Computed values

CdHOBr (P6_3mc, hexagonal); DFT-HSE06; lowest optical phonon frequency at Γ (imaginary shown as negative): 21.30 cm⁻¹